Crystal  Symmetry  System  measured  Theory  Remark  Result
Hf2NbTiO8  P-42m  -  -  CHGNet 0.3.0 (machine-learned potential)  -  Voigt–Reuss–Hill shear modulus 49.20 GPa; aggregate Young's modulus Y (VRH) 136.9 GPa; elastic tensor component C11 288.4 GPa; elastic tensor component C12 178.1 GPa; elastic tensor component C13 152.1 GPa; elastic tensor component C33 355.4 GPa
rhombohedral YScO3  R-3  -  -  SevenNet-0 (machine-learned potential)  -  Voigt–Reuss–Hill shear modulus 62.49 GPa; aggregate Young's modulus Y (VRH) 165.0 GPa; elastic tensor component C11 258.5 GPa; elastic tensor component C12 135.7 GPa; elastic tensor component C13 102.7 GPa; elastic tensor component C33 200.2 GPa
monoclinic Zn4SiS6  Cc  -  -  SevenNet-l3i5 (machine-learned potential)  -  Voigt–Reuss–Hill shear modulus 26.37 GPa; aggregate Young's modulus Y (VRH) 66.39 GPa; Poisson's ratio (Voigt–Reuss–Hill average) 0.259; longitudinal sound velocity vl (polycrystalline) 4.752 km s⁻¹; vt (polycrystal) 2.711 km s⁻¹; Debye temperature from elastic wave velocities 328.9 K
trigonal Se  P3121  -  shear modulus 9 GPa, Young's modulus 23.4 GPa (hexagonal, isotropic average from single-crystal elastic constants, ultrasonics), C11 18.7 GPa (hexagonal, single crystal, 300 K), C12 7.3 GPa (trigonal, single crystal, 298 K), C13 26.2 GPa (hexagonal, single crystal, 300 K), C33 74.1 GPa (hexagonal, single crystal, 300 K)  SevenNet-l3i5 (machine-learned potential)  doubtful: it relaxed to a cell whose proportions differ from the given one's by over 8%  Voigt–Reuss–Hill shear modulus 1.88 GPa; aggregate Young's modulus Y (VRH) 4.87 GPa; elastic tensor component C11 2.57 GPa; elastic tensor component C12 1.29 GPa; elastic tensor component C13 3.28 GPa; elastic tensor component C33 33.23 GPa
monoclinic Bi4Mg4YbBa  C2/m  -  -  SevenNet-0 (machine-learned potential)  -  Voigt–Reuss–Hill shear modulus 11.01 GPa; aggregate Young's modulus Y (VRH) 29.37 GPa
trigonal ordered HgS0.5Se0.5  P3m1  -  -  PET-OMAD-S+D3(BJ) (machine-learned potential)  -  Voigt–Reuss–Hill shear modulus 11.40 GPa; aggregate Young's modulus Y (VRH) 32.11 GPa; elastic tensor component C11 73.68 GPa; elastic tensor component C12 54.16 GPa; elastic tensor component C13 45.45 GPa; elastic tensor component C33 89.97 GPa
zinc blende AlSb  -  -  shear modulus 32.5 GPa (isotropic average), Young's modulus 83 GPa (polycrystal, 298 K), C11 87.69 GPa (zinc blende, 300 K), C12 43.41 GPa (zinc blende, 300 K), C44 41.55 GPa (sphalerite, 300 K, ultrasonic wave propagation), Poisson's ratio 0.33 (zincblende)  MACE-MPA-0 (machine-learned potential)  -  Voigt–Reuss–Hill shear modulus 25.01 GPa; aggregate Young's modulus Y (VRH) 64.94 GPa; elastic tensor component C11 76.27 GPa; elastic tensor component C12 42.36 GPa; elastic tensor component C44 32.45 GPa; Poisson's ratio (Voigt–Reuss–Hill average) 0.298
La2RuAl8  P4/mmm  -  -  MACE-MPA-0 (machine-learned potential)  -  Voigt–Reuss–Hill shear modulus 58.76 GPa; aggregate Young's modulus Y (VRH) 141.6 GPa; elastic tensor component C11 162.0 GPa; elastic tensor component C12 36.94 GPa; elastic tensor component C13 43.81 GPa; elastic tensor component C33 146.4 GPa
orthorhombic Ni2PtMn  Cmmm  -  -  MACE-MPA-0 (machine-learned potential)  not the ground state  Voigt–Reuss–Hill shear modulus 84.58 GPa; aggregate Young's modulus Y (VRH) 222.0 GPa; Poisson's ratio (Voigt–Reuss–Hill average) 0.312; longitudinal sound velocity vl (polycrystalline) 5.134 km s⁻¹; vt (polycrystal) 2.683 km s⁻¹; Debye temperature from elastic wave velocities 380.2 K
3R-WS2  -  -  WS2 (P63/mmc): Young's modulus 302.4 GPa (monolayer)  DFT-LDA  -  Voigt–Reuss–Hill shear modulus 54.42 GPa; aggregate Young's modulus Y (VRH) 130.6 GPa; elastic tensor component C11 270.3 GPa; elastic tensor component C12 62.13 GPa; elastic tensor component C13 19.88 GPa
trigonal Ti3WN4  P-3m1  -  -  PET-MAD-S 1.6 (machine-learned potential)  -  Voigt–Reuss–Hill shear modulus 181.8 GPa; aggregate Young's modulus Y (VRH) 449.8 GPa; elastic tensor component C11 471.6 GPa; elastic tensor component C12 117.5 GPa; elastic tensor component C13 215.4 GPa; elastic tensor component C33 571.3 GPa
tetragonal MgSr3O4  P4/mmm  in the unit cell of Ca3MgO4  -  r2SCAN meta-GGA  -  Voigt–Reuss–Hill shear modulus 80.40 GPa; aggregate Young's modulus Y (VRH) 214.5 GPa; elastic tensor component C11 321.0 GPa; elastic tensor component C12 223.0 GPa; elastic tensor component C13 100.2 GPa
orthorhombic Nb2TaCN2  Immm  -  -  PET-OMAD-S (machine-learned potential)  -  Voigt–Reuss–Hill shear modulus 152.7 GPa; aggregate Young's modulus Y (VRH) 390.0 GPa
monoclinic AlMn2Sb  P21  -  -  MACE-MPA-0 (machine-learned potential)  -  Voigt–Reuss–Hill shear modulus 50.00 GPa; aggregate Young's modulus Y (VRH) 125.5 GPa
monoclinic IrPtRu2Si4  Pm  -  -  MACE-MPA-0 (machine-learned potential)  -  Voigt–Reuss–Hill shear modulus 92.48 GPa; aggregate Young's modulus Y (VRH) 239.1 GPa
monoclinic CdAl3Mg10  Cm  -  -  PET-MAD-S 1.6 (machine-learned potential)  -  Voigt–Reuss–Hill shear modulus 23.04 GPa; aggregate Young's modulus Y (VRH) 59.07 GPa; Poisson's ratio (Voigt–Reuss–Hill average) 0.282; longitudinal sound velocity vl (polycrystalline) 5.596 km s⁻¹; vt (polycrystal) 3.083 km s⁻¹; Debye temperature from elastic wave velocities 368.7 K